Simulation summary

We ran DFT-PBEsol on TiTa3Nb4 (space group P4/mmm) and found that its elastic stiffness coefficient c33 is 245.6 GPa, its elastic stiffness coefficient c44 is 39.23 GPa, its νH is 0.392, its longitudinal sound speed in the polycrystalline material is 4.550 km/s, its aggregate shear-wave velocity VS is 1.916 km/s and its elastic-constant Debye temperature TD is 248.7 K.
We ran DFT-PBEsol on SrMgC2O6 (space group R-3) and found that its elastic stiffness coefficient c33 is 92.77 GPa, its elastic stiffness coefficient c44 is 31.48 GPa, its νH is 0.315, its longitudinal sound speed in the polycrystalline material is 6.368 km/s, its aggregate shear-wave velocity VS is 3.307 km/s and its elastic-constant Debye temperature TD is 489.2 K.